Simulation summary

formula; system; method; remark; result
clean W(110); "reaction [C2H5O]* + MoF6 → F* + [C2H5O]MoF5* at a full inhibitor layer of ethanol (bound by EtOH → C2H5O* + ½ H2; 6.7 per nm²), less one molecule per cell,, 1.48 nm² supercell, gas pressure 10 Pa"; transition-state theory on optB88-vdW//r²SCAN+rVV10; "not checked against measurements; each molecule is taken to wait as the bound ion; from a constrained structure, not a true saddle; other bonds change too; the reference layer relaxed to a lower form; the top is only an upper limit; the top may be a constrained point on the way into the layer; with estimated vibrations"; "log10 of the reverse rate constant in s⁻¹ at 400 °C -0.1; log10 of the probability of reaction per gas-surface collision at 400 °C 0.0"
TiN(111), with a full layer of O in the places of the next N, and H on one O in three, carrying the product of Ru(chd)(CO)3 → Ru(chd)(CO)2* + CO; reaction Ru(chd)(CO)2* + H2 → Ru(chd)(CO)2(H2) (which leaves the surface), 0.93 nm² supercell, gas pressure 10 Pa; transition-state theory on r²SCAN+rVV10; not checked against measurements; "activation energy of the reaction from the adsorbed state, from the local Arrhenius slope at 250 °C 0.56 eV; base-10 logarithm of the Arrhenius A factor for reaction from the adsorbed precursor state in s⁻¹ at 250 °C 11.8; log10 of the surface reaction rate constant relative to the adsorbed state, k in s⁻¹, T = 250 °C 6.3; log10 of the reverse rate constant in s⁻¹ at 250 °C 8.0; Arrhenius activation energy for desorption of the gaseous product at 250 °C 0.68 eV; log10 of the frequency factor for desorption of the gaseous product in s⁻¹ at 250 °C 17.6"
amorphous SiO₂ with 4.1 OH/nm²; "reaction O-[C3H9Si]* + Y(MeCp)3 → O-Y(MeCp)2* + [C3H9Si]MeCp (Y(MeCp)3 = tris(methylcyclopentadienyl)yttrium) at a full inhibitor layer of (dimethylamino)trimethylsilane (bound by SiMe3(NMe2) + H* → SiC3H9* + C2H7N; 2.8 per nm²), less one molecule per cell,, 1.45 nm² supercell"; rev-vdW-DF2//r²SCAN+rVV10; "not checked against measurements; one patch of a glass that a learned potential made; the slab has a lower form"; "final-state energy with products adsorbed, relative to reactants at infinite separation 0.52 eV; E(separated products) − E(separated reactants) 0.22 eV"
bare amorphous Al2O3; "reaction [C6H5N]H* + Ru(EtCp)2 → [C6H5N]Ru(EtCp)* + EtCpH (Ru(EtCp)2 = bis(ethylcyclopentadienyl)ruthenium) at a full inhibitor layer of aniline (bound by aniline → C6H6N* + H*; 2.7 per nm²), less one molecule per cell,, 1.11 nm² cell, gas at 10 Pa"; transition-state theory on optB88-vdW//r²SCAN+rVV10; "not checked against measurements; one patch of a glass that a learned potential made; with estimated vibrations"; "log10 of the reverse rate constant in s⁻¹ at 250 °C 0.3; Arrhenius activation energy for desorption of the gaseous product at 250 °C 0.83 eV; base-10 logarithm of the product desorption rate constant in s⁻¹ at 250 °C 9.9; log10 of the probability of reaction per gas-surface collision at 250 °C -24.8"
clean Ru(0001); "reaction C4H7O2* + H2O → nPrCOOH + OH* at a full inhibitor layer of butanoic acid (bound by nPrCOOH → C4H7O2* + ½ H2; 6.3 per nm²), 1.57 nm² supercell"; r²SCAN+rVV10; the saddle may be that of another motion; Bader atomic charge of the H atom taking part in the reaction, at the transition state 0.66 e
amorphous-like RuO₂ layer on Ru(0001) with 3.8 surface OH per nm² (modelling Ru's native oxide); "bis(ethylcyclopentadienyl)ruthenium adsorbed on a full inhibitor layer of pyridine (bound by pyridine → pyridine*; 1.9 per nm²), 1.57 nm² supercell"; transition-state theory on optB88-vdW//r²SCAN+rVV10; "not checked against measurements; its electronic state is in doubt; one patch of a glass that a learned potential made; the reference layer relaxed to a lower form; with estimated vibrations"; "Ea(molecular desorption, 250 °C) in the Arrhenius rate law 1.28 eV; 150 °C rate constant for desorption as the intact molecule, as log10(k/s⁻¹) 3.0; 250 °C rate constant for desorption as the intact molecule, as log10(k/s⁻¹) 5.9; 350 °C rate constant for desorption as the intact molecule, as log10(k/s⁻¹) 7.9"
amorphous HfO₂ with 6.7 OH/nm²; "reaction O-H* + Hf(OiPr)4 → O-Hf(OiPr)3* + iPrOH (Hf(OiPr)4 = tetraisopropoxohafnium) at a full inhibitor layer of (dimethylamino)trimethylsilane (bound by SiMe3(NMe2) + H* → SiC3H9* + C2H7N; 2.5 per nm²), less one molecule per cell,, 1.19 nm² supercell, gas pressure 10 Pa"; transition-state theory on rev-vdW-DF2//r²SCAN+rVV10; "not checked against measurements; one patch of a glass that a learned potential made; with estimated vibrations"; log10 of the surface reaction rate constant relative to the adsorbed state, k in s⁻¹, T = 250 °C 6.9
Mo(110), with half a layer of O in threefold hollows (2×1); "tricarbonyl(trimethylenemethane)ruthenium adsorbed on a full inhibitor layer of aniline (bound by aniline → C6H6N* + ½ H2; 3.9 per nm²), 1.82 nm² cell"; r²SCAN+rVV10; not checked against measurements; ΔE_ads for the molecularly adsorbed state (negative = stable) -0.47 eV